Compound  Space group  Functional  Result  observed
Pd5Zn2As  Pbam  r2SCAN meta-GGA  mean imaginary dielectric constant ε₂ due to interband transitions at wavelengths of 800 to 2500 nm 47  -
orthorhombic gadolinium disilicate  Pnma  r2SCAN meta-GGA  G 61.2 GPa; modulus of elasticity in tension 156 GPa; Poisson coefficient 0.28; crystallographic density D_x 5.51 g/cm^3; B 115 GPa; universal anisotropy index (5G_V/G_R + K_V/K_R − 6) 0.62  Gd2Si2O7 (phase not stated): density 5.34 g/cm³
LaYPt  P4/nmm  r2SCAN meta-GGA  width of the hyperbolic region 0.00 eV; mean imaginary dielectric constant ε₂ due to interband transitions at wavelengths of 800 to 2500 nm 17  -
Cu2Ru3O8  C2/m  r2SCAN meta-GGA  B_0 155 GPa  -